Calculated properties

Al2NP (P3m1), -1.5% biaxial strain in the (0001) plane by r²SCAN -> strain-induced change in total energy 5.679 meV/atom, direction-averaged in-plane stress σ_ip (positive for tension) -4.077 GPa
KSbSe2 (P2/c), -1.5% biaxial strain in the (100) plane by GGA-PBE -> strain-induced change in total energy 1.340 meV/atom, direction-averaged in-plane stress σ_ip (positive for tension) -0.419 GPa
As2Ga5InN4 (Cm), +3% uniaxial strain along [010], other dimensions held by MACE-MPA-0 (machine-learned potential) -> strain-induced change in total energy 5.143 meV/atom, uniaxial stress (tension positive) 3.429 GPa
Cl2LiNaO8 (Amm2), +2.4% biaxial strain in the (100) plane by PET-OMat-S (machine-learned potential) -> strain-induced change in total energy 1.512 meV/atom, direction-averaged in-plane stress σ_ip (positive for tension) 0.622 GPa
GaAl5P6 (gallium aluminum phosphide) (Cm), -2.4% uniaxial strain along [010] by SevenNet-0 (machine-learned potential) -> strain-induced change in total energy 3.292 meV/atom, uniaxial stress (tension positive) -2.124 GPa
Lu2Ni12P7 (lutetium nickel phosphide) (P-6), +1.5% biaxial strain in the (0001) plane by PET-OMAD-S (machine-learned potential) -> strain-induced change in total energy 4.301 meV/atom, direction-averaged in-plane stress σ_ip (positive for tension) 3.946 GPa
GaAl3O6 (Cm), +0.75% biaxial strain in the (001) plane by PET-MAD-S 1.6 (machine-learned potential) -> strain-induced change in total energy 1.353 meV/atom, direction-averaged in-plane stress σ_ip (positive for tension) 2.955 GPa
alpha-quartz O2Si, +1% biaxial strain in the (0001) plane by PBEsol+D3(BJ) -> strain-induced change in total energy 0.644 meV/atom, direction-averaged in-plane stress σ_ip (positive for tension) 0.827 GPa
2H-Se2W (P63/mmc), -4.5% uniaxial strain along [0001] by DFT-LDA -> strain-induced change in total energy 8.882 meV/atom, uniaxial stress (tension positive) -3.681 GPa
N8Si5Zr (Pm), -1.6% biaxial strain in the (100) plane by GGA-PBE -> strain-induced change in total energy 6.367 meV/atom, direction-averaged in-plane stress σ_ip (positive for tension) -5.486 GPa
Sb2Se2Te (R-3m), +2% biaxial strain in the (0001) plane by PBE+D3(BJ) -> strain-induced change in total energy 5.390 meV/atom, direction-averaged in-plane stress σ_ip (positive for tension) 1.532 GPa
HfMoN2 (hafnium molybdenum nitride) (P-6m2), +2.4% biaxial strain in the (11-20) plane, other dimensions held by GGA-PBE (remark: doubtful) -> strain-induced change in total energy 27.65 meV/atom
EuPbS2 (europium lead sulfide) (R-3m), -1.5% biaxial strain in the (0001) plane by SevenNet-l3i5 (machine-learned potential) -> strain-induced change in total energy 2.831 meV/atom, direction-averaged in-plane stress σ_ip (positive for tension) -1.149 GPa
Ce2STe (P4/mmm), +0.5% biaxial strain in the (100) plane by PET-OMat-S (machine-learned potential) -> strain-induced change in total energy 0.421 meV/atom, direction-averaged in-plane stress σ_ip (positive for tension) 0.461 GPa
TiPtSi (titanium platinum silicide) (F-43m), +1% uniaxial strain along [001] by RPBE -> strain-induced change in total energy 0.650 meV/atom, uniaxial stress (tension positive) 1.194 GPa
PtNiGe2 (platinum nickel germanide) (P21/m), +0.75% biaxial strain in the (001) plane by MACE-MPA-0 (machine-learned potential) -> strain-induced change in total energy 0.892 meV/atom, direction-averaged in-plane stress σ_ip (positive for tension) 1.241 GPa
WN2 (tungsten nitride) (P-6m2), +2% uniaxial strain along [1-100] by optB88-vdW -> strain-induced change in total energy 5.899 meV/atom, uniaxial stress (tension positive) 9.688 GPa
NaCl-type SSc, +1% biaxial strain in the (001) plane by MACE-MPA-0 (machine-learned potential) -> strain-induced change in total energy 2.971 meV/atom, direction-averaged in-plane stress σ_ip (positive for tension) 2.591 GPa
InGaAs2 (indium gallium arsenide) (P3m1), +1.6% biaxial strain in the (0001) plane, other dimensions held by GGA-PBEsol -> strain-induced change in total energy 5.660 meV/atom, direction-averaged in-plane stress σ_ip (positive for tension) 2.149 GPa
intermetallic IrCuAl2 (Cmme), +1.2% biaxial strain in the (010) plane by PET-OMAD-S (machine-learned potential) -> strain-induced change in total energy 4.000 meV/atom, direction-averaged in-plane stress σ_ip (positive for tension) 4.014 GPa
LiH (lithium hydride) (Fm-3m), -3.6% biaxial strain in the (111) plane, other dimensions held by GGA-PBE -> strain-induced change in total energy 7.494 meV/atom, direction-averaged in-plane stress σ_ip (positive for tension) -4.456 GPa
w-BN (P63mc), +3% uniaxial strain along [11-20], other dimensions held by non-SCC DFTB (tight binding) -> strain-induced change in total energy 11.09 meV/atom, uniaxial stress (tension positive) 17.65 GPa
GeSe3Sn2 (P-3m1), +3% shear strain between [11-20] and [0001] by PET-MAD-S 1.6 (machine-learned potential) -> strain-induced change in total energy 3.239 meV/atom, shear stress component 1.328 GPa
Ba2ZrTiO6 (barium zirconium titanium oxide) (Amm2), +3% biaxial strain in the (001) plane by rigid-ion Morse (force field) (remark: doubtful) -> strain-induced change in total energy 24.27 meV/atom, direction-averaged in-plane stress σ_ip (positive for tension) 8.959 GPa